DFT results

Na14Mn2O9 [P-3], (10-10) surface, ending in Na2MnO2 over NaO, from the bulk band edges | r2SCAN+U | E_vac − E_CBM 1.75 eV
EuDyCuS3 [Pnma], (001) surface, ending in half a plane of Eu over S, from the bulk band edges | r2SCAN meta-GGA (remark: 4f levels left out) | E_vac − E_CBM 2.20 eV
(101)-oriented HfTiO4 surface [I41/a], terminated by O over Hf, from the bulk band edges | HSE06 hybrid DFT | E_vac − E_CBM 2.06 eV
Ba2MgB2S6 [C2/m], (20-1) surface, ending in S over B, from the bulk band edges | r2SCAN meta-GGA | E_vac − E_CBM 4.24 eV
(001)-oriented Na2Si2O5 surface [P21/c], terminated by Na over NaO, from the bulk band edges | HSE06 hybrid DFT | E_vac − E_CBM -0.28 eV
(10-11)-oriented 2H-CuInO2 surface, terminated by a half-occupied layer of In over O, from the bulk band edges | HSE06 hybrid DFT | E_vac − E_CBM 3.22 eV
(132)-oriented Cd3SeS2 surface [Fdd2], terminated by Cd3SeS2 over Cd3SeS2, from the bulk band edges | HSE06 hybrid DFT | E_vac − E_CBM 4.61 eV
Sr2SiTe2S2 [P21/m], (10-1) surface, ending in Sr over Te, from the bulk band edges | HSE06 hybrid DFT | E_vac − E_CBM 2.62 eV
HgCdSe2 [Cm], (11-3) surface, ending in HgCdSe2 over HgCdSe2, from the bulk band edges | HSE06 hybrid DFT | E_vac − E_CBM 5.34 eV
(110)-oriented AgHg2InS4 surface [I-42m], terminated by AgInS2 over Hg2S2, from the bulk band edges | HSE06 hybrid DFT | E_vac − E_CBM 5.16 eV
(001)-oriented SiTe2 surface [I-42d], terminated by 2 Te over Si, from the bulk band edges | r2SCAN+rVV10 | E_vac − E_CBM 4.26 eV
Fe2ScF9 [P-3m1], (0001) surface, ending in half a plane of F over Fe, from the bulk band edges | r2SCAN+U | E_vac − E_CBM 6.94 eV
(101)-oriented CaB2O4-I surface, terminated by a half-occupied layer of O over BO, O, BO, 2 Ca, BO, O, BO and 2 O, from the bulk band edges | HSE06 hybrid DFT | E_vac − E_CBM 1.05 eV
(001)-oriented Ba2Cu2Cd2S5 surface [C2/m], terminated by a half-occupied layer of S over S and Ba, from the bulk band edges | r2SCAN meta-GGA | E_vac − E_CBM 3.99 eV
(100)-oriented La4Bi2S9 surface [Pnma], terminated by a half-occupied layer of S over S, La, BiS, Bi, S, S, S, S, La, La, La, S, S, S, S, La, La, La, S, S, S, S, Bi, BiS, La, S, 2 S and S, from the bulk band edges | HSE06 hybrid DFT | E_vac − E_CBM 4.39 eV
(211)-oriented HfZrO4 surface [P4/nbm], terminated by O (out of HfZrO2) over a half-occupied layer of O, a half-occupied layer of O, HfZrO (out of HfZrO2) and HfZrO2, from the bulk band edges | HSE06 hybrid DFT | E_vac − E_CBM 3.58 eV